Simulation summary

formula, space group, functional, density of states within about 0.4 eV of the Fermi level [states/eV per atom]
orthorhombic Ni4In6BiSb, Amm2, optPBE-vdW, 0.486